Crystal  Case  Functional  Remark  Segregation energy from an interstitial site in bulk Rh (negative if bound) [eV]
N at the Σ7 symmetric tilt GB with (321) boundary plane and [-111] rotation axis in fcc Rh  preferred interstitial site, areal solute density 1/0.81 nm⁻²  r²SCAN  this method missed its lab check  -0.95